Cu2Al2Te3S (11-1) surface [C2, No. 5], outermost layer CuAlTeS, subsurface Cu, from the bulk band edges; hybrid DFT (HSE06); ionization potential (IP): 5.62 eV
Ca2Sb2S5 (100) surface [P21/c, No. 14], outermost layer S, subsurface Ca, from the bulk band edges; r2SCAN+rVV10; ionization potential (IP): 4.82 eV
bismuthinite (Bi2S3) [Pnma], (101) surface, ending in S over S, from the bulk band edges; r2SCAN+rVV10; ionization potential (IP): 6.32 eV
Sr3Se2S [P-3m1], (10-10) surface, ending in Sr (out of SrSe) over Se (out of SrSe) and SrS, from the bulk band edges; r2SCAN+rVV10; ionization potential (IP): 2.91 eV
Ag3PO4 [I-42m], (110) surface, ending in half a plane of Ag over O, from the bulk band edges; DFT (r2SCAN); ionization potential (IP): 6.40 eV
rhombohedral germanium(II) telluride (11-20) surface, outermost layer a half layer of GeTe, subsurface GeTe, from the bulk band edges; r2SCAN+rVV10; ionization potential (IP): 4.58 eV
MgHfO3 (magnesium hafnate) [R-3, No. 148], (01-12) facet, outermost layer 2 O, subsurface MgHf, from the bulk band edges; DFT (r2SCAN); ionization potential (IP): 6.44 eV
CaNb2O6 [Pbcn], (110) surface, ending in O over O and Nb, from the bulk band edges; hybrid DFT (HSE06); ionization potential (IP): 8.55 eV
Be2SnSiP4 (101) surface [I-4, No. 82], outermost layer P, subsurface Be and P, from the bulk band edges; DFT (r2SCAN); ionization potential (IP): 5.53 eV
La15GdO24 (21-1) surface [C2, No. 5], outermost layer 3 O, subsurface 3 O and 6 O, from the bulk band edges; hybrid DFT (HSE06); ionization potential (IP): 6.00 eV
Pt3V2S8 (100) surface [Pbam, No. 55], outermost layer S, subsurface Pt, S, S, V and S, from the bulk band edges; DFT (r2SCAN); ionization potential (IP): 5.38 eV
NaNdSe2 (0001) surface [R-3m, No. 166], outermost layer a half layer of Na, subsurface Se, from the bulk band edges; hybrid DFT (HSE06) (remark: 4f levels left out); ionization potential (IP): 3.99 eV
Ca2Sn3O8 (001) surface [C2/m, No. 12], outermost layer O, subsurface O and 2 Sn, from the bulk band edges; DFT (r2SCAN); ionization potential (IP): 7.46 eV
pyrite-type GeN2 (100) surface, outermost layer N, subsurface Ge, from the bulk band edges; DFT (r2SCAN); ionization potential (IP): 5.64 eV
La2MgZnS5 (100) surface [Cmc21, No. 36], outermost layer La2MgZnS5, subsurface La2MgZnS5, from the bulk band edges; DFT (r2SCAN); ionization potential (IP): 5.10 eV
NaInS2 (10-11) surface [R-3m, No. 166], outermost layer a half layer of Na, subsurface S, from the bulk band edges; hybrid DFT (HSE06); ionization potential (IP): 5.74 eV